zinc-blende ZnSe (F-43m), Sc on Zn's site, charge +1, atom: Se with 3 Zn at 2.50 Å and 1 Sc at 2.56 Å, 2.6 Å from the defect | DFT (r2SCAN) | ground-state Bader charge of Se -0.95 e | Bader charge difference Δq of Se (defective minus pristine crystal) -0.15 e